formula	case	theory	remark	result
H_i near the interfaces of the HfO2/SiO2/Si(001) stack	2.0 Å into the amorphous HfO2 from interface 3, the second interface of SiO2 with HfO2, bonded to 1 O at charge +1, bonded to 2 Hf at charge -1	TASK	one site in one model; one charge is only metastable; its depth differs with its charge; the same calculation in HSE06 missed its lab check	E(+1/-1) − EV, with EV of Si -0.02 eV
SiO2/Si(111) interface with a nearby oxygen vacancy	2.2 Å into the amorphous SiO2 from interface 2, at a site bonded to 2 Si	HISS	one site in one model; a metastable level in HSE06; the carrier is trapped on other atoms nearby; its rebonding leaves an atom further out short of a bond; the same calculation in HSE06 missed its lab check	E(+2/+1) − EV, with EV of Si 0.26 eV
Si2N2O/Si(001) interface with a nearby nitrogen vacancy	0.2 Å into the Si from interface 1, at a site bonded to 3 Si	HSE06	one site in one model; the defect moves or rebonds away from this site; this method missed its lab check	E(+1/0) − EV, with EV of Si 0.65 eV; distance of the (+1/0) trap level below EC of Si 0.47 eV; E(+1/0) − EV, with EV of amorphous Si2N2O 2.16 eV; (+1/0) charge transition level below the CBM of amorphous Si2N2O 2.85 eV
H_i near the interfaces of the ZrO2/SiO2/Si(001) stack	4.9 Å into the amorphous ZrO2 from interface 2, the first interface of SiO2 with ZrO2, bonded to 1 O at charge +1, bonded to 3 Zr at charge -1	TASK	one site in one model; one charge is only metastable; the same calculation in HSE06 missed its lab check	E(+1/-1) − EV, with EV of Si -0.07 eV